We ran r²SCAN on a sheet of HfZrS2Te2 (remark: doubtful: the k-mesh, or the interpolation on it, may be too coarse) and found that its lowest optical phonon at the zone centre (negative if imaginary) is -104.3 cm⁻¹. When Sr3Ga2As4 (C2/m) (-0.5% uniaxial strain along [010]) is calculated with r²SCAN, the density of states within about 0.2 eV of the Fermi level is 0.053 states/eV per atom, the energy relative to the unstrained cell is 0.212 meV/atom and the uniaxial stress, positive in tension is -0.349 GPa. When the Zr-Co compound ZrCo$_5$ (F-43m, cubic) (-2.4% [111] uniaxial strain) is calculated with r²SCAN, the volume is 13 Å³/atom. We ran HSE on the Mn-Fe-Cd compound MnFe$_5$Cd$_4$ (P4/mmm, tetragonal) (using the MnFe$_5$Ga$_4$ cell parameters) and found that its net magnetic moment is 1.5 μB/atom. We ran rMS-RPBEl on Rb$_2$SBr$_4$ (I4/mmm, tetragonal) (under +3% shear between [100] and [001]) and found that its energy relative to the unstrained cell is 0.318 meV/atom and its shear stress is 0.075 GPa. When the iron cobalt arsenide Fe$_4$CoAs$_4$ (I4/m, tetragonal) is calculated with MACE-MPA-0 (machine-learned potential) (remark: without LO-TO splitting), the highest zone-center phonon frequency is 226 cm-1. We ran GGA-PBEsol on Ti$_2$FeIr$_2$PdAl$_2$ (P-4m2, tetragonal) (remark: without LO-TO splitting) and found that its highest zone-center phonon frequency is 357 cm-1. We ran r²SCAN on the Rh-Sn compound Rh$_7$Sn$_3$ (C2/m, monoclinic) (3 GPa) and found that its density of states within about 0.2 eV of the Fermi level is 0.576 states/eV per atom. When C$_{10}$H$_{14}$MgN$_4$O$_8$ (P-1, triclinic) (+1.5% equibiaxial strain in (001), other strain components zero) is calculated with SevenNet-l3i5+D3(BJ) (machine-learned potential), the energy relative to the unstrained cell is 0.499 meV/atom and the mean in-plane stress, positive in tension is 0.568 GPa. We ran rev-vdW-DF2 on SbP$_5$ (Cm, monoclinic) ((001) in-plane biaxial strain of -3%) and found that its volume is 19 Å³/atom. When the Mn-Ga-Sn compound MnGaSn (I4/mmm, tetragonal) (antiferromagnetic order between adjacent (001) planes) is calculated with optB86b-vdW, the net magnetic moment is 0.0 μB/atom. We ran LC-ωPBE on C2Cl4N3P (Cmcm) (at 1 GPa) and found that its calculated smallest direct gap is 10.89 eV. We ran GGA-PBEsol on PdNi2Cd (P4/mmm) and found that its elastic constant C12 is 151.0 GPa, its elastic constant C13 is 147.1 GPa, its elastic constant C33 is 193.1 GPa, its elastic constant C44 is 87.16 GPa, its largest spin moment on one atom is 0.452 μB and its Poisson's ratio (Hill average) is 0.348. When the Au-Ag-Cu-In compound Au$_2$AgCu$_2$In (P-6m2, hexagonal) is calculated with DFT-LDA, the reflectance at 589 nm is 45.06 %, the refractive index at 589 nm is 2.125, the extinction coefficient at 589 nm is 2.389, the refractive index at 193 nm is 1.431 and the extinction coefficient at 193 nm is 1.594. When Ta2O5 (C2/m) (+1.2% uniaxial strain along [100]) is calculated with GGA-PBEsol, the energy relative to the unstrained cell is 0.099 meV/atom and the uniaxial stress, positive in tension is 0.411 GPa. We ran HSE on the W-Rh-Ni compound WRhNi$_2$ (P4/mmm, tetragonal) and found that its calculated band gap is 0.0 eV.